First-principles data

compound  space group  method  result
Mg₄Co₃PtSb₄  P4̄3m  PET-OMat-S (machine-learned potential)  average volume per atom 19 A^3/atom
InSiS3  P-31m  PET-MAD-S 1.6+D3(BJ) (machine-learned potential)  incompressibility 37 GPa